Calculated properties

orthorhombic PtAu2 (Cmcm, No. 63) by TM (remark: doubtful: it includes the strain energy of another functional's geometry) => formation energy 0.06 eV/atom
tetragonal Ag2CuAsTe4 (I-4, No. 82) by PBEsol => formation energy 0.04 eV/atom
orthorhombic Ba2MgAu (Amm2, No. 38) by r²SCAN+SOC => formation energy -0.40 eV/atom
tetragonal LaCoGe3 (I4mm, No. 107) by r2SCAN => formation energy -0.58 eV/atom
Na2HgSiS3Te (Cm) by r²SCAN+D3(BJ)-ATM => formation energy -0.84 eV/atom
rhombohedral In4BNP4 (R3m, No. 160) by TM (remark: doubtful: it includes the strain energy of another functional's geometry) => formation energy 0.14 eV/atom
rhombohedral FePbF6 (R-3, No. 148) by PBEsol => formation energy -2.11 eV/atom
hexagonal Zr3Ti3Ge2As (P-62m, No. 189) by r2SCAN => formation energy -0.94 eV/atom
LaRh2Si2P (I4/mmm) by MACE-MPA-0 (machine-learned potential) => formation energy -0.95 eV/atom
tetragonal Cd5OTe4 (I-4m2, No. 119) by r2SCAN => formation energy -0.60 eV/atom
monoclinic ordered Mg0.25Cd0.25Zn0.5S0.75Se0.25 (Cm, No. 8) by PBEsol => formation energy -0.86 eV/atom
galena (lead sulphide) by HSE06 (remark: doubtful: it includes the strain energy of another functional's geometry) => formation energy -0.57 eV/atom [expt.: formation enthalpy -98.3 kJ/mol (galena, 298.15 K)]
tetragonal Cu2CdGeTe4 (I-42m, No. 121) by r²SCAN+D3(BJ)-ATM+SOC => formation energy -0.20 eV/atom
CaSn2 (Cmcm) by AM05 (remark: doubtful: it includes the strain energy of another functional's geometry) => formation energy -0.46 eV/atom
rhombohedral Pb2CdSnTe4 (R3m, No. 160) by WC (remark: doubtful: it includes the strain energy of another functional's geometry) => formation energy -0.31 eV/atom
tetragonal MgAg2GeS4 (I-42m, No. 121) by PET-OMAD-S (machine-learned potential) => formation energy -0.54 eV/atom
Fe7Co (R-3m) by r2SCAN => formation energy -0.07 eV/atom
rhombohedral Cd3SnS3Se (R3m, No. 160) by r2SCAN => formation energy -0.64 eV/atom
TiPd7 (Fm-3m) by r²SCAN+SOC => formation energy -0.33 eV/atom
tetragonal ordered Ba0.5Ca0.5PtN (P-4m2, No. 115) by PET-MAD-S 1.6 (machine-learned potential) => formation energy -0.78 eV/atom
orthorhombic PtTe5 (Cmmm, No. 65) by r2SCAN (remark: doubtful: it includes the strain energy of another functional's geometry) => formation energy -0.14 eV/atom
hexagonal La2AgZn3 (P-6m2, No. 187) by PET-OMAD-S (machine-learned potential) (remark: doubtful: it relaxed to a cell whose proportions differ from the given one's by over 8%) => formation energy -0.34 eV/atom
monoclinic Ag2CdSnSSe3 (Cm, No. 8) by PET-OMAD-S (machine-learned potential) => formation energy -0.30 eV/atom
Pb2SnZnSe4 (Pm) by vdW-DF => formation energy -0.54 eV/atom